{"compound": "Co", "space_group": "Fm-3m, no. 225", "system": "(110) surface, slab thickness = 6.2 Å", "method": "EAM (force field)", "γ_surf [J m-2]": 2.68, "observed": "Co (Fm-3m): mean surface energy = 2.282 J/m² (high temperature, near melting point)"}
{"compound": "TiMoC", "space_group": "P3m1, no. 156", "system": "(11-20) surface, slab thickness = 6.0 Å", "method": "DFT (PBE)", "remark": "doubtful: it includes the strain energy of another functional's geometry", "γ_surf [J m-2]": 3.07}
{"compound": "GeSiN2O", "space_group": "P21, no. 4", "system": "(001) surface, slab thickness = 14.4 Å", "method": "revPBE", "remark": "doubtful: it includes the strain energy of another functional's geometry", "γ_surf [J m-2]": 1.38}
{"compound": "CoNiF4", "space_group": "Cmmm, no. 65", "system": "(010) surface, slab thickness = 10.0 Å", "method": "DFT (PBE)", "γ_surf [J m-2]": 0.47}
{"compound": "ferroelectric orthorhombic ZrO2", "system": "(100) surface, slab thickness = 10.5 Å", "method": "RPBE", "remark": "doubtful: it includes the strain energy of another functional's geometry", "γ_surf [J m-2]": 0.82, "observed": "ZrO2 (monoclinic, P21/c): mean surface energy = 3.4 J/m² (surface enthalpy, anhydrous surface, averaged over facets, calorimetry on nanoparticles)"}
{"compound": "W2MoSi6", "space_group": "C222, no. 21", "system": "(001) surface, slab thickness = 19.8 Å", "method": "PET-OMat-S (machine-learned potential)", "γ_surf [J m-2]": 1.63}
{"compound": "GeSc2SeTe3", "space_group": "Imm2", "system": "(100) surface, 5.7 Å film", "method": "MACE-MPA-0 (machine-learned potential)", "γ_surf [J m-2]": 0.13}
{"compound": "zinc-blende HfC", "space_group": "F-43m", "system": "(110) surface, 10.6 Å film", "method": "PET-OMAD-S (machine-learned potential)", "γ_surf [J m-2]": 2.00, "observed": "HfC (phase not stated): mean surface energy = 2.13 J/m² (1723 K, multiphase equilibrium)"}
{"compound": "NiO", "space_group": "Fm-3m, no. 225", "system": "(110) surface, slab thickness = 8.6 Å", "method": "rigid-ion Morse (force field)", "γ_surf [J m-2]": 2.07}
{"compound": "Cu2CdSn", "space_group": "P-6m2, no. 187", "system": "(11-20) surface, slab thickness = 8.4 Å", "method": "DFT (PBEsol)", "remark": "doubtful: it includes the strain energy of another functional's geometry", "γ_surf [J m-2]": 0.92}
{"compound": "TiTaSi2", "space_group": "P-6m2, no. 187", "system": "(11-20) surface, slab thickness = 8.7 Å", "method": "PET-OMAD-S (machine-learned potential)", "γ_surf [J m-2]": 1.94}
{"compound": "Au2CuSn3", "space_group": "P-3m1, no. 164", "system": "(10-10) surface, slab thickness = 11.1 Å", "method": "vdW-DF-cx", "remark": "doubtful: it includes the strain energy of another functional's geometry", "γ_surf [J m-2]": 1.06}
{"compound": "InScO3", "space_group": "R3c, no. 161", "system": "(11-20) surface, slab thickness = 10.9 Å", "method": "MACE-MPA-0 (machine-learned potential)", "γ_surf [J m-2]": 1.32}
{"compound": "FeB-type HfSi", "system": "(100) surface, slab thickness = 10.2 Å", "method": "SevenNet-l3i5 (machine-learned potential)", "γ_surf [J m-2]": 2.24}
{"compound": "Mg2Sn2As3", "space_group": "R3m, no. 160", "system": "(11-20) surface, slab thickness = 10.1 Å", "method": "DFT (PBE)", "γ_surf [J m-2]": 0.34}
{"compound": "ZrTaC2", "space_group": "R-3m, no. 166", "system": "(11-20) surface, slab thickness = 4.8 Å", "method": "DFT (PBEsol)", "γ_surf [J m-2]": 3.70}
{"compound": "GaAlNP", "space_group": "Cm, no. 8", "system": "(010) surface, slab thickness = 5.2 Å", "method": "PET-OMAD-S (machine-learned potential)", "γ_surf [J m-2]": 1.02}
{"compound": "bcc Au", "system": "(111) surface, slab thickness = 4.8 Å", "method": "DFT-LDA", "remark": "doubtful: it includes the strain energy of another functional's geometry", "γ_surf [J m-2]": 1.88, "observed": "Au (fcc, Fm-3m): mean surface energy = 1.4 J/m² (solid surface tension)"}
{"compound": "TaNbAsP", "space_group": "Imm2, no. 44", "system": "(100) surface, slab thickness = 10.1 Å", "method": "PET-MAD-S 1.6 (machine-learned potential)", "γ_surf [J m-2]": 2.50}
{"compound": "TiSi", "space_group": "Cmmm, no. 65", "system": "(010) surface, slab thickness = 6.1 Å", "method": "PET-MAD-S 1.6 (machine-learned potential)", "γ_surf [J m-2]": 1.29}
{"compound": "NbSiC2", "space_group": "R3m, no. 160", "system": "(11-20) surface, slab thickness = 8.0 Å", "method": "DFT (PBEsol)", "γ_surf [J m-2]": 1.94}
{"compound": "Ba2PbAs2", "space_group": "Cmc21", "system": "(100) surface, 6.7 Å film", "method": "DFT (PBEsol)", "γ_surf [J m-2]": 0.65}
{"compound": "rock-salt MgS", "space_group": "Fm-3m", "system": "(110) surface, 9.2 Å film", "method": "r2SCAN+D3(BJ)", "remark": "doubtful: it includes the strain energy of another functional's geometry", "γ_surf [J m-2]": 1.28}
{"compound": "alpha-quartz SiO2", "system": "(0001) surface, slab thickness = 7.4 Å", "method": "MACE-MPA-0 (machine-learned potential)", "γ_surf [J m-2]": 2.20, "observed": "SiO2 (quartz, P3121): mean surface energy = 0.78 J/m² (powder)"}
{"compound": "face-centered cubic Zr", "system": "(111) surface, slab thickness = 10.3 Å", "method": "DFT (PBEsol)", "γ_surf [J m-2]": 1.69, "observed": "Zr (α (hcp), P63/mmc): mean surface energy = 1.9 J/m²"}
{"compound": "In3Sr", "space_group": "P63/mmc, no. 194", "system": "(0001) surface, slab thickness = 10.0 Å", "method": "PBE+D3(BJ)", "remark": "doubtful: it includes the strain energy of another functional's geometry", "γ_surf [J m-2]": 0.76}
{"compound": "Fe2CoNiB2", "space_group": "Fmm2", "system": "(110) surface, 5.3 Å film", "method": "PET-OMat-S (machine-learned potential)", "γ_surf [J m-2]": 2.51}
{"compound": "RuNiSi4", "space_group": "C2/m, no. 12", "system": "(100) surface, slab thickness = 6.3 Å", "method": "DFT-LDA", "remark": "doubtful: it includes the strain energy of another functional's geometry", "γ_surf [J m-2]": 1.59}
{"compound": "orthorhombic NiGe", "space_group": "Pnma", "system": "(010) surface, 5.1 Å film", "method": "DFT-LDA", "γ_surf [J m-2]": 1.81}
{"compound": "CaAg", "space_group": "Cmcm, no. 63", "system": "(001) surface, slab thickness = 11.7 Å", "method": "MACE-MPA-0 (machine-learned potential)", "γ_surf [J m-2]": 0.59}
{"compound": "Mg4Zn3O7", "space_group": "C2/m", "system": "(001) surface, 13.4 Å film", "method": "rigid-ion Morse (force field)", "γ_surf [J m-2]": 1.59}
{"compound": "scheelite-type ZrSiO4", "system": "(001) surface, slab thickness = 10.6 Å", "method": "DFT (PBE)", "γ_surf [J m-2]": 0.84}